DFT results

| Formula | Symmetry | Functional | Remark | Magnetic moment per atom [μB/atom] |
|---|---|---|---|---|
| ErOI | P4/nmm | r2SCAN+rVV10 | 4f moments left out | 0.00 |
| Cs3As6P | P41 | r2SCAN+rVV10 | - | 0.00 |
| Sn4GeSbI | I-4m2, No. 119 | r2SCANh | - | 0.00 |
| Bi2Sn2S5 | P-3m1 | r2SCAN+rVV10 | - | 0.00 |
| SrTmInO4 | Pmc21 | DFT-r2SCAN | 4f moments left out | 0.00 |
| Mg2NbO2F3 | Pmn21 | r2SCAN0 | - | 0.00 |
| Ca3Sc4Bi4 | Immm, No. 71 | DFT-r2SCAN | - | 0.00 |
| Cu3PSe2S2 | Pmn21, No. 31 | r2SCAN+rVV10 | - | 0.00 |
| Nb2Be3Si | R-3m, No. 166 | DFT-r2SCAN | - | 0.00 |
| CoGaSn | F-43m, No. 216 | DFT-r2SCAN | - | 0.00 |
| ZrHgCd2 | P4/mmm, No. 123 | DFT-r2SCAN | - | 0.00 |
| CaTaSbO6 | P2/c | DFT-HSE06 | - | 0.00 |
| double perovskite Ba2ScNbO6 | Fm-3m | DFT-r2SCAN | - | 0.00 |
| Ga2Te3 | Cc | r2SCAN+rVV10 | - | 0.00 |
| TiTaNbO4N2 | P-1, No. 2 | DFT-r2SCAN | - | 0.00 |
| zirconium(III) nitride (ZrN) | P-3m1, No. 164 | DFT-PBEsol | - | 0.00 |